Computed values

1. indium in place of an niobium atom in amorphous Ni60Nb40, arithmetic mean over sites: PBEsol on r²SCAN geometries (remark: not checked against measurements; a learned potential made the glass; only 2 sites gave a value; sites were chosen for an easy hop of the host's atom) impurity–vacancy binding energy with a neighboring V_Nb (positive values mean attraction) 0.06 eV, vacancy-mediated migration barrier into an adjacent Nb vacancy 0.44 eV
2. boron in place of an niobium atom in amorphous NbN, arithmetic mean over sites: RPBE on r²SCAN geometries (remark: not checked against measurements; a learned potential made the glass; some hops differ from the host atom's; only 2 sites gave a value; sites were chosen for an easy hop of the host's atom) impurity–vacancy binding energy with a neighboring V_Nb (positive values mean attraction) 0.01 eV, E_a(vacancy hop) − E_a(Nb self-hop), from barrier difference minus vacancy binding -0.89 eV